Calculated properties

Calculations on the Σ41 (910)[001] symmetric tilt grain boundary in fcc Ir with PBEsol+SOC + Landauer transport (remark: the same calculation in r2SCAN missed its lab check) yield a RA product of 0.408 fΩ m², a mean electron reflectivity of 44.0 % and an areal Landauer conductance of 1.080 ×10¹⁵ S/m².